First-principles data

When an Y_Sc center (14-fold site) in Sc4PtCu2Ga (R-3m) (on 1 of 16 sublattice sites) is calculated with r2SCAN+SOC, the density of states within about 0.4 eV of the Fermi level is 0.599 states/eV per atom.
When a v_Cd^× center in CdZn2S2Te (P3m1) (vs. pure elements, 24 atoms/cell) is calculated with DFT-LDA (remark: doubtful: it includes the strain energy of another functional's geometry), the formation energy is 2.99 eV.
When LaAu2Ag2 (I4/mmm) is calculated with OFR2, the density of states within about 0.2 eV of the Fermi level is 0.419 states/eV per atom.
We ran SevenNet-l3i5 (machine-learned potential) on MnFeHfSi2 (I-4m2) and found that its shear modulus (Hill average) is 55.40 GPa, its Young's modulus (Hill average) is 148.8 GPa, its elastic constant C11 is 217.7 GPa, its elastic constant C12 is 163.4 GPa, its elastic constant C13 is 115.7 GPa and its elastic constant C33 is 208.9 GPa.
When Mn4AlGa3Ge4 (I4mm) is calculated with SOGGA, the volume is 14.3 Å³ per atom.
When AlGaGe2S6 (P312) is calculated with M06-SX, the calculated band gap is 2.46 eV.
We ran DFT (PBEsol) on the CoNi2Se4(001) surface (C2/m) (15.9 Å thick film) and found that its surface energy is 1.09 J/m².
When Sc8Fe2InGa5 (I4/mmm) is calculated with MS1 (remark: doubtful: it includes the strain energy of another functional's geometry), the formation energy is -0.52 eV per atom.
When a two-dimensional structure of WMoO6 (Pm) (number of layers: 2) is calculated with DFT (PBEsol) (remark: doubtful), the electron affinity is 8.04 eV.
When the (110) surface of HfZr4Ag (P4/mmm) (6.6 Å film) is calculated with HISS, the work function is 3.80 eV.
We ran SevenNet-0 (machine-learned potential) on a v_In^× center (site 3 of 6) in In6GaTe4Se3 (Cm) (vs. pure elements, 42 atoms/cell) and found that its formation energy is 0.33 eV.
We ran HISS on a Se_Te center in La2BiTe (R-3m) (on 1 of 7 sublattice sites) and found that its density of states within about 0.4 eV of the Fermi level is 0.364 states/eV per atom.
When double perovskite Ca2AlNbO6 is calculated with HSE06 hybrid DFT, the calculated smallest direct gap is 5.247 eV.
We ran r2SCAN meta-GGA on Ti3Nb2MoSi2 (C2) and found that its density is 6.400 g/cm³, its mean distance to the nearest neighbour is 2.559 Å, its lattice constant a is 7.056 Å, its lattice constant b is 7.067 Å, its lattice constant c is 5.011 Å and its β of the conventional cell is 90.12 °.
We ran WC on the (11-20) surface of MgHgBeS3 (P3m1) (3.9 Å film) (remark: doubtful: it includes the strain energy of another functional's geometry) and found that its surface energy is 0.37 J/m².
When a two-dimensional structure of ScSCl (Pmmn) (1 layer thick) is calculated with rev-vdW-DF2, the calculated smallest direct gap is 2.058 eV.
When the SrMgAuAg(11-20) surface (R3m) (11.7 Å thick film) is calculated with r2SCAN meta-GGA, the surface energy is 0.77 J/m².
We ran HSE06 hybrid DFT on the Ir3Ni(110) surface (P4/mmm) (7.6 Å thick film) and found that its calculated band gap is 0.00 eV.
We ran SG4 on a v_C^× center (site 3 of 4) in Ta6MoC7 (C2/m) (42-atom host supercell) and found that its density of states within about 0.4 eV of the Fermi level is 0.341 states/eV per atom.
When a Nb_Co center (6-fold site) in Hf4Co7Ge6 (Im-3m) (on 1 of 14 sublattice sites) is calculated with r2SCAN+rVV10, the substitution energy is 0.38 eV.
When HfZrTiS4Se2 (Cm) is calculated with EV93 (remark: doubtful), the electron effective mass is 0.79 electron masses.
When Pt2NiAg (P4/mmm) is calculated with MACE-MPA-0 (machine-learned potential), the volume is 14.9 Å³ per atom.
We ran WC on Cu2SiSeTe2 (Cmc21) and found that its calculated band gap is 0.28 eV.
When ZrNbFe3Co (R3m) is calculated with r2SCAN meta-GGA (remark: not the ground state; doubtful), the magnetic moment is 0.97 μB per atom.